WC predicts that a 2D sheet of Hf₂PtSe₃Te₃ has an ionization energy of 4.97 eV. r2SCAN+D3(BJ)-ATM gives the (100) surface plane of silver thioarsenate [I4̄2m, #121] (14.1 Å film) an ionization energy of 6.10 eV. DFT (PBEsol) gives a (100) film of Al2BP3 (about 7 Å thick (on the ordered crystal's own axes), with As for the outermost P) an ionization energy of 5.31 eV. HISS+SOC gives the (100) surface of Hg2SeTe [P-4m2] (11.2 Å film) an ionization energy of 5.51 eV. DFT (PBEsol) predicts that the (100) surface plane of matlockite-type BaFI [P4/nmm, #129] (9.2 Å film) has an ionization energy of 5.22 eV. HISS predicts that the (010) surface plane of Al₅NAs₄ [Cm, #8] (3.8 Å film) has an ionization energy of 6.31 eV. r2SCAN meta-GGA gives the (100) surface plane of YAgS₂ [P2/m, #10] (6.5 Å film) an ionization energy of 5.16 eV. r2SCAN+SOC predicts that the (001) surface plane of AuAlS₂ [C2/c, #15] (5.8 Å film) has an ionization energy of 6.03 eV. MS1 predicts that the (010) surface plane of B₃PAsSb [Cm, #8] (3.4 Å film) has an ionization energy of 5.64 eV. AM05 gives the (101̄1) surface plane of alpha-quartz germanium dioxide [P3₁21, #152] (3.4 Å film) an ionization energy of 6.37 eV. r2SCAN+D4 gives a sheet of BiSbSe2Te [R3m] (1 layer) an ionization energy of 5.79 eV. DFT (PBEsol) gives the (110) surface plane of LaPtAs [I4₁md, #109] (7.4 Å film) an ionization energy of 3.61 eV.